Simulation summary

r²SCAN molecular dynamics predicts that one impact of a neutral 50 eV Ar atom on HF-treated α-cristobalite SiO2(101), 4.9 single silanols and 2.5 added HF per nm² (at normal incidence onto a 0 K slab, aimed 0.1 Å from the highest Si, flight line 0.65 Å from F (0.4 Å above the top) and 0.10 Å from Si (1.1 Å below the top), depth below the top host atom, heights above it negative) (remark: one trajectory, not a mean) has a depth coordinate of the projectile at time 26.1 fs of -0.44 Å, a depth coordinate of the projectile at time 35.7 fs of 0.01 Å, a depth coordinate of the projectile at time 63.4 fs of -0.01 Å, a depth coordinate of the projectile at time 105.4 fs of -0.67 Å, a depth coordinate of the projectile at time 153.4 fs of -1.92 Å and a depth coordinate of the projectile at time 186.4 fs of -2.87 Å.